Calculated properties

crystal & space group & case & theory & remark & result \\
\hline
α-cristobalite SiO$_2$(101) surface with a single-silanol density of 4.9 nm⁻² & - & reaction O-Hf(NEt2)3* + NH3 → O-Hf(NH2)(NEt2)2* + HNEt2 (co-reactant's ligand exchange; following O-H* + Hf(NEt2)4 → O-Hf(NEt2)3* + HNEt2; the grafted Hf is bonded to one O and one OH of the surface), 1.63 nm² cell & ωB97M-V//r²SCAN+rVV10 & not checked against measurements & ΔE$_{ads}$ before reaction (negative if bound) -0.66 eV; E$_{rxn}$ (separated products vs. separated reactants) 0.37 eV; reaction energy at the most stable site found, from separated reactants to separated products 0.03 eV; reaction energy ΔE, separated reactants → adsorbed products (before desorption) -0.11 eV; energy cost of desorbing the gaseous product from the surface 0.48 eV \\
2H-WSe2 & P63/mmc & O on Se's site next to a vacancy of W, 2H polytype, at the measured lattice, charge 0, Cs symmetry, local vibrational mode: the 2nd highest of 4, an asymmetric W-O-W stretch & r2SCAN & the ground state's spin is unsure & harmonic wavenumber 452 1/cm; ω$_{harm}$ (¹⁶O→¹⁸O at defect O) 428 1/cm \\
(2×1)-reconstructed silicon (100) surface with one fluorine atom bonded to each dimer atom & - & one impact of a neutral 5 eV Cl atom, incident along the normal, on a line that passes 1.31 Å from Si 2.5 Å below the top and 0.63 Å from Si 3.9 Å below the top, slab at 0 K, at the moment of the greatest force on the projectile & r²SCAN molecular dynamics & one trajectory, not a mean & force felt by the impacting particle 5.7 eV/Å; r$_{NN}$(projectile–Si) 2.11 Å; instantaneous penetration depth of the projectile from the topmost host atom (negative above it) 0.82 Å \\
bare amorphous InGaZnO4 & - & surface Zn atom (bonded to 3 O, and to Cl of the adsorbate; 1.6 Å below the adsorbate-free surface's top heavy atom) beside intact adsorbed AlMe2Cl, coverage 0.86 per nm² & r²SCAN on r²SCAN+rVV10 geometries & one small patch, and a learned potential made the glass; at best metastable, as a reacted form is lower & Bader atomic charge q(Zn) in the electronic ground state 1.28 e; q$_{Bader}$(Zn) with the core hole (hole charge included) 1.86 e \\
rutile germanium oxide & - & germanium vacancy, charge -1, spin 1/2, about Cs symmetry, nucleus: Ge with 6 O at 1.73 to 2.03 Å, 2.86 Å from the atom with the most spin & HSE06 & the state is in doubt; the isotropic part lacks core polarization & ⁷³Ge A-tensor principal component with the smallest absolute value 3.34 MHz; ⁷³Ge principal hyperfine coupling constant of intermediate magnitude 3.45 MHz; principal component of A(⁷³Ge) with the largest absolute value 3.78 MHz \\
amorphous Al$_2$O$_3$ with 7.2 OH/nm² & - & Mo(CO)6 adsorbed on a full inhibitor layer of benzotriazole (bound by benzotriazole + OH* → C6H4N3* + H2O; 3.6 per nm²), 1.11 nm² cell & transition-state theory on HSE06-D3(BJ)//r²SCAN+rVV10 & not checked against measurements; one patch of a glass that a learned potential made; the slab has a lower form; with estimated vibrations & Arrhenius E$_a$ for molecular desorption at 250 °C 0.53 eV; log10 of the first-order rate constant for molecular desorption in s⁻¹ at 150 °C 10.1; log10 of the first-order rate constant for molecular desorption in s⁻¹ at 250 °C 11.3; log10 of the first-order rate constant for molecular desorption in s⁻¹ at 350 °C 12.1 \\
CH$_2$CCH adsorbed on the N/Ti-terminated TiN(100) surface & - & - & rev-vdW-DF2 & this method missed its lab check & formation energy ΔE$_f$ with respect to gaseous CH$_4$ and H$_2$ 4.12 eV \\
fluorinated β-Ga$_2$O$_3$(010), θ(F) = 11.6 nm⁻² & - & reaction Ga* + 3 F* + 2 HBr(g) → Ga vacancy + GaFBr2(g) + 2 HF(g) at a top Ga atom (originally bonded to 3 F and 2 O), 1.37 nm² cell & rev-vdW-DF2//r²SCAN+rVV10 & r2SCAN+rVV10 missed its lab check on which materials etch; the surface is metastable, as it has a lower form & overall reaction energy per atom removed 2.92 eV \\